formula	symmetry	functional	interband ε2 (3 eV)	interband ε2 (5 eV)
Sc5ZrRu4	P4/mmm	r²SCAN	13	11
La2MgAg4Zn3	P-4m2	r²SCAN	7.0	4.8
La2RhPt3Zn4	P-4m2	r²SCAN	13	5.3
Ca2Ir3CuSn4	P-4m2	r²SCAN	8.2	6.8